Computed values

Within ωB97X-D3(BJ), gaseous Fe(dmbd)(CO)3⁻ (doublet, rearranged, anion of: tricarbonyl(2,3-dimethylbutadiene)iron) is found to have a shortest Fe–C interatomic distance of 1.774 Å.